Relaxed structures from a DFT study of the reaction O-Fe(C5H5)* + H2O + H2O → O-Fe(OH)* + CpH + H2O (co-reactant's ligand exchange; following O-H* + FeCp2 → O-Fe(C5H5)* + CpH; the grafted Fe is bonded to one O and one OH of the surface) on α-cristobalite SiO2(101) with 4.9 single silanols per nm²

They can include metastable forms and reference structures, such as a clean host or a free molecule. Learned potentials proposed many of the starting structures, and made any amorphous part.

A slab (C5FeH20O64Si32, net moment 4 μB), relaxed in r2SCAN+rVV10 with the first 40 atoms held:
122
Lattice="12.8567 0 0 -2.0524 12.6918 0 0 0 25" pbc="T T F"
H 7.08 2.814 6
H 3.353 5.987 6
H -0.375 9.16 6
H 8.755 12.333 6
H 1.73 0.184 6.474
H 10.859 3.357 6.474
H 7.132 6.53 6.474
H 3.405 9.703 6.474
O 5.86 1.102 7.332
O 2.133 4.275 7.332
O 11.262 7.448 7.332
O 7.535 10.621 7.332
Si 6.589 2.542 7.355
Si 2.862 5.715 7.355
Si -0.866 8.888 7.355
Si 8.264 12.061 7.355
Si 2.254 0.294 7.843
O 9.266 0.518 7.774
Si 11.383 3.467 7.843
O 5.539 3.691 7.774
Si 7.656 6.64 7.843
O 1.812 6.864 7.774
Si 3.929 9.813 7.843
O 10.942 10.037 7.774
O 0 2.816 7.898
O 9.129 5.989 7.898
O 5.402 9.162 7.898
O 1.675 12.335 7.898
Si 5.232 0.017 8.345
O 2.383 1.84 8.29
Si 1.505 3.19 8.345
O 11.512 5.013 8.29
Si 10.634 6.363 8.345
O 7.785 8.186 8.29
Si 6.907 9.536 8.345
O 4.058 11.358 8.29
O 7.806 2.577 8.414
O 4.078 5.75 8.414
O 0.351 8.923 8.414
O 9.48 12.096 8.414
Si 9.106 1.719 8.853
O 10.407 2.675 8.865
Si 5.378 4.894 8.855
O 6.681 5.848 8.863
Si 1.65 8.065 8.854
O 2.954 9.019 8.862
Si 10.779 11.237 8.855
O -0.777 12.195 8.863
O 5.232 0.654 9.831
O 1.517 3.837 9.82
O 10.648 7.004 9.824
O 6.946 10.183 9.818
O 1.457 7.481 10.348
O 10.579 10.658 10.348
O 8.922 1.146 10.357
O 5.194 4.342 10.365
O 0.057 2.182 11.245
O 9.187 5.351 11.248
O 5.458 8.521 11.207
Si 6.255 9.929 11.244
Si 4.548 0.422 11.275
Si 0.835 3.603 11.257
Si 9.972 6.77 11.263
O 1.704 11.71 11.26
O 3.571 1.657 11.629
O -0.185 4.812 11.583
O 8.952 7.979 11.591
O 5.23 11.142 11.552
Si 9.39 1.361 11.893
Si 5.653 4.563 11.904
Si 1.916 7.722 11.885
Si 11.065 10.866 11.883
O 3.391 7.11 12.141
O -0.333 10.242 12.123
O 10.859 0.765 12.166
O 7.12 3.953 12.172
O 2.038 9.282 12.241
O -1.68 12.437 12.242
O 9.48 2.926 12.273
O 5.768 6.129 12.289
O 5.737 0.439 12.392
Si 12.416 1.128 12.382
O 1.996 3.64 12.382
Si 8.672 4.317 12.392
O 11.127 6.795 12.396
Si 4.931 7.506 12.366
O 7.394 9.958 12.39
Si 1.207 10.667 12.427
Si -0.404 5.931 12.737
Si 8.725 9.102 12.741
Si 5.01 12.264 12.688
O 8.331 0.556 12.829
Si 3.319 2.792 12.761
O 4.594 3.784 12.848
O 0.867 6.923 12.829
O 9.99 10.1 12.829
O -0.189 1.8 13.846
O 5.162 8.253 13.805
O 1.469 11.314 13.849
O 8.921 4.997 13.853
H 4.905 10.539 14.145
O 4.677 11.481 14.109
H 0.726 1.767 14.161
O 2.934 2.132 14.194
H 9.835 4.969 14.171
O -0.757 5.201 14.151
H 6.063 8.19 14.154
O 8.366 8.378 14.156
H -0.348 4.348 14.328
H 8.755 7.513 14.327
H 3.503 1.444 14.574
Fe 2.698 11.875 15.103
H 4.793 1.925 16.337
C 4.747 0.876 16.591
H 6.902 0.285 16.669
C 5.865 0.017 16.804
H 2.559 0.496 16.826
C 3.574 0.136 16.908
C 3.324 11.439 17.216
C 1.909 11.523 17.281
H 3.921 10.576 17.467
H 1.24 10.712 17.527

A slab (FeH16O65Si32, net moment 4 μB), relaxed in r2SCAN+rVV10 with the first 40 atoms held:
114
Lattice="12.8567 0 0 -2.0524 12.6918 0 0 0 25" pbc="T T F"
H 7.08 2.814 6
H 3.353 5.987 6
H -0.375 9.16 6
H 8.755 12.333 6
H 1.73 0.184 6.474
H 10.859 3.357 6.474
H 7.132 6.53 6.474
H 3.405 9.703 6.474
O 5.86 1.102 7.332
O 2.133 4.275 7.332
O 11.262 7.448 7.332
O 7.535 10.621 7.332
Si 6.589 2.542 7.355
Si 2.862 5.715 7.355
Si -0.866 8.888 7.355
Si 8.264 12.061 7.355
Si 2.254 0.294 7.843
O 9.266 0.518 7.774
Si 11.383 3.467 7.843
O 5.539 3.691 7.774
Si 7.656 6.64 7.843
O 1.812 6.864 7.774
Si 3.929 9.813 7.843
O 10.942 10.037 7.774
O 0 2.816 7.898
O 9.129 5.989 7.898
O 5.402 9.162 7.898
O 1.675 12.335 7.898
Si 5.232 0.017 8.345
O 2.383 1.84 8.29
Si 1.505 3.19 8.345
O 11.512 5.013 8.29
Si 10.634 6.363 8.345
O 7.785 8.186 8.29
Si 6.907 9.536 8.345
O 4.058 11.358 8.29
O 7.806 2.577 8.414
O 4.078 5.75 8.414
O 0.351 8.923 8.414
O 9.48 12.096 8.414
Si 9.107 1.721 8.848
O 10.408 2.676 8.864
Si 5.377 4.891 8.855
O 6.679 5.848 8.863
Si 1.65 8.065 8.856
O 2.954 9.018 8.863
Si 10.78 11.237 8.854
O -0.776 12.194 8.863
O 5.263 0.657 9.821
O 1.529 3.834 9.823
O 10.653 7.009 9.822
O 6.905 10.168 9.833
O 8.928 1.148 10.35
O 5.19 4.306 10.35
O 1.45 7.5 10.355
O 10.58 10.667 10.352
Si 4.557 0.407 11.245
O 0.068 2.183 11.241
O 9.158 5.377 11.232
O 1.728 11.685 11.219
Si 0.857 3.598 11.266
Si 9.969 6.78 11.259
O 5.459 8.53 11.295
Si 6.252 9.938 11.287
O 3.549 1.627 11.559
O -0.157 4.81 11.596
O 8.968 8.002 11.589
O 5.248 11.163 11.633
Si 9.416 1.394 11.874
Si 5.649 4.518 11.891
Si 1.915 7.72 11.894
Si 11.07 10.877 11.884
O 7.126 3.92 12.149
O 3.381 7.091 12.133
O -0.323 10.256 12.119
O 10.871 0.771 12.153
O 9.523 2.961 12.231
O -1.666 12.447 12.25
O 5.753 6.085 12.256
O 2.039 9.28 12.276
O 5.723 0.442 12.378
Si 12.425 1.137 12.38
O 2.014 3.606 12.399
Si 8.669 4.326 12.371
O 11.123 6.78 12.392
Si 4.923 7.462 12.404
O 7.42 9.979 12.406
Si 1.217 10.675 12.404
Si 3.329 2.722 12.734
Si -0.403 5.929 12.744
Si 5.026 12.341 12.711
O 8.348 0.626 12.828
O 4.602 3.717 12.832
O 0.857 6.935 12.839
Si 8.743 9.111 12.751
O 10.01 10.111 12.84
O -0.197 1.811 13.844
O 8.906 4.998 13.836
O 1.49 11.392 13.809
O 5.109 8.093 13.888
O 2.996 1.945 14.126
H 3.278 1.021 14.186
H 0.71 1.769 14.179
H 9.814 4.959 14.167
O -0.759 5.202 14.159
H 6.009 8.127 14.235
O 8.401 8.384 14.165
O 4.699 11.696 14.202
H -0.354 4.347 14.338
H 8.776 7.512 14.328
H 5.395 11.31 14.746
Fe 2.846 11.069 15.024
O 3.608 10.548 16.557
H 3.428 9.721 17.005

A slab (FeH16O65Si32, net moment 4 μB), relaxed in r2SCAN+rVV10 with the first 40 atoms held:
114
Lattice="12.8567 0 0 -2.0524 12.6918 0 0 0 25" pbc="T T F"
H 7.08 2.814 6
H 3.353 5.987 6
H -0.375 9.16 6
H 8.755 12.333 6
H 1.73 0.184 6.474
H 10.859 3.357 6.474
H 7.132 6.53 6.474
H 3.405 9.703 6.474
O 5.86 1.102 7.332
O 2.133 4.275 7.332
O 11.262 7.448 7.332
O 7.535 10.621 7.332
Si 6.589 2.542 7.355
Si 2.862 5.715 7.355
Si -0.866 8.888 7.355
Si 8.264 12.061 7.355
Si 2.254 0.294 7.843
O 9.266 0.518 7.774
Si 11.383 3.467 7.843
O 5.539 3.691 7.774
Si 7.656 6.64 7.843
O 1.812 6.864 7.774
Si 3.929 9.813 7.843
O 10.942 10.037 7.774
O 0 2.816 7.898
O 9.129 5.989 7.898
O 5.402 9.162 7.898
O 1.675 12.335 7.898
Si 5.232 0.017 8.345
O 2.383 1.84 8.29
Si 1.505 3.19 8.345
O 11.512 5.013 8.29
Si 10.634 6.363 8.345
O 7.785 8.186 8.29
Si 6.907 9.536 8.345
O 4.058 11.358 8.29
O 7.806 2.577 8.414
O 4.078 5.75 8.414
O 0.351 8.923 8.414
O 9.48 12.096 8.414
Si 9.109 1.721 8.85
O 10.407 2.677 8.865
Si 5.378 4.895 8.854
O 6.68 5.849 8.862
Si 1.649 8.062 8.851
O 2.951 9.021 8.862
Si 10.778 11.236 8.854
O -0.776 12.192 8.863
O 1.514 3.835 9.819
O 10.655 7.012 9.82
O 6.942 10.186 9.819
O 5.227 0.635 9.851
O 1.46 7.445 10.33
O 10.564 10.655 10.345
O 8.934 1.147 10.353
O 5.2 4.338 10.36
O 0.066 2.171 11.25
O 9.189 5.358 11.231
O 5.443 8.53 11.199
Si 6.256 9.926 11.245
Si 4.517 0.423 11.287
Si 0.839 3.597 11.259
Si 9.977 6.773 11.258
O 1.652 11.724 11.274
O -0.19 4.801 11.582
O 8.955 7.98 11.586
O 5.24 11.145 11.569
O 3.588 1.677 11.68
Si 9.409 1.379 11.884
Si 5.667 4.573 11.895
Si 1.922 7.696 11.862
Si 11.052 10.853 11.88
O 3.398 7.093 12.131
O -0.355 10.2 12.104
O 10.867 0.766 12.175
O 7.132 3.951 12.157
O 2.038 9.267 12.169
O -1.676 12.422 12.239
O 9.504 2.942 12.258
O 5.799 6.144 12.259
O 5.689 0.363 12.45
Si 12.429 1.119 12.39
O 1.998 3.645 12.378
Si 8.681 4.325 12.38
O 11.13 6.792 12.392
Si 4.935 7.502 12.356
O 7.389 9.946 12.394
Si 1.182 10.625 12.405
Si -0.402 5.926 12.733
Si 8.722 9.09 12.744
Si 5.04 12.266 12.699
O 8.321 0.599 12.81
Si 3.329 2.831 12.81
O 4.604 3.828 12.848
O 0.873 6.914 12.818
O 9.978 10.099 12.834
O 8.929 5.011 13.838
O 5.16 8.239 13.8
O -0.171 1.781 13.853
O 1.452 11.196 13.86
H 0.738 1.749 14.187
H 9.84 4.97 14.164
O -0.757 5.208 14.153
H 6.059 8.173 14.153
O 8.366 8.357 14.154
H 4.895 10.601 14.243
O 4.722 11.549 14.156
O 2.977 2.224 14.257
H 8.741 7.483 14.311
H -0.311 4.381 14.361
Fe 2.69 12.345 14.563
H 3.714 1.959 14.879
O 4.956 1.186 15.55
H 5.223 1.232 16.468
